First-principles data

r2SCAN meta-GGA run on Zn4AgRhLa2 (Amm2, No. 38) finished: absorption of a small sphere in water (400 to 700 nm) = 18 μm²/μm³, absorption of a small sphere in water (700 to 1350 nm) = 5.6 μm²/μm³
r2SCAN meta-GGA run on TiNbAlC (P-3m1) finished: absorption of a small sphere in water (400 to 700 nm) = 13 μm²/μm³, absorption of a small sphere in water (700 to 1350 nm) = 5.2 μm²/μm³
r2SCAN meta-GGA run on Zn2CuRh (Fm-3m, No. 225) finished: absorption of a small sphere in water (400 to 700 nm) = 27 μm²/μm³, absorption of a small sphere in water (700 to 1350 nm) = 5.7 μm²/μm³
r2SCAN meta-GGA run on Sn3Ga3In (R-3, No. 148) finished: absorption of a small sphere in water (400 to 700 nm) = 5.4 μm²/μm³, absorption of a small sphere in water (700 to 1350 nm) = 1.5 μm²/μm³
r2SCAN meta-GGA run on Ta4W3 (R-3m) finished: absorption of a small sphere in water (400 to 700 nm) = 13 μm²/μm³, absorption of a small sphere in water (700 to 1350 nm) = 5.6 μm²/μm³
r2SCAN meta-GGA run on Sr3Ag7In2 (R-3m) finished: absorption of a small sphere in water (400 to 700 nm) = 32 μm²/μm³, absorption of a small sphere in water (700 to 1350 nm) = 3.6 μm²/μm³
r2SCAN+rVV10 run on Sr6Ge2ON (Fm-3m, No. 225) finished: absorption of a small sphere in water (400 to 700 nm) = 6.9 μm²/μm³, absorption of a small sphere in water (700 to 1350 nm) = 8.2 μm²/μm³
r2SCAN meta-GGA run on Rh2YB2 (I4/mmm, No. 139) finished: absorption of a small sphere in water (400 to 700 nm) = 18 μm²/μm³, absorption of a small sphere in water (700 to 1350 nm) = 7.3 μm²/μm³